Formula, Space group, Method, Result
Co3AlNi2, P3m1, PBEsol, magnetic moment per atom 0.81 Bohr magnetons per atom
LaTi2Zn4, I4/mmm, PET-OMat-S (machine-learned potential), stiffness matrix element C44 36.81 GPa; Voigt-Reuss-Hill Poisson ratio ν_VRH 0.268; longitudinal wave speed c_L in a polycrystal 4.447 km s⁻¹; isotropic aggregate V_S 2.502 km s⁻¹; Θ_D (elastic) 314.4 K